gaseous MnCp(C2H4)(CO)2⁺, doublet, cation of: dicarbonyl(cyclopentadienyl)(ethylene)manganese by PBE0-D3(BJ)//ωB97X-D3(BJ) => electronic spin-state splitting E(S=5/2) − E(S=1/2) 0.80 eV